ordered CaSn₁.₈₇₅Ge₀.₁₂₅O₅ (space group Cm, monoclinic) | HSE06 | average volume per atom: 14.0 Å^3/atom